DFT results

Crystal; System; Functional; Binding energy E_b of one inserted Zn atom [eV]; Voltage on addition of one Zn atom [V]; Excess volume of the cell with one added Zn atom over the pristine cell [Å3]; net spin moment change of the simulation cell after inserting one zinc atom [μ_B]
hexagonal NNi₃; interstitial Zn; DFT-r2SCAN; -2.57; -1.29; 19.3; 0.00